Computed values

We ran optB88-vdW//rev-vdW-DF2 on an adlayer of tmeda on Al-terminated NiAl(100) (1.49 nm² cell, tmeda: tetramethylethylenediamine) (remark: not checked against measurements) and found that its mean adsorption energy per adsorbate (negative if bound) (0.7 per nm²) is -1.89 eV, its mean adsorption energy per adsorbate (negative if bound) (1.3 per nm²) is -1.76 eV and its mean adsorption energy per adsorbate (negative if bound) (2.7 per nm²) is -1.36 eV.

When an adlayer of AlCl on Al-terminated D023-ZrAl3(110) (1.47 nm² cell) is calculated with rev-vdW-DF2 (remark: not checked against measurements), the mean adsorption energy per adsorbate (negative if bound) (0.7 per nm²) is -1.85 eV, the mean adsorption energy per adsorbate (negative if bound) (2.7 per nm²) is -2.04 eV, the mean adsorption energy per adsorbate (negative if bound) (4.1 per nm²) is -2.03 eV, the mean adsorption energy per adsorbate (negative if bound) (5.4 per nm²) is -2.04 eV, the mean adsorption energy per adsorbate (negative if bound) (6.8 per nm²) is -1.99 eV and the mean adsorption energy per adsorbate (negative if bound) (8.2 per nm²) is -1.94 eV.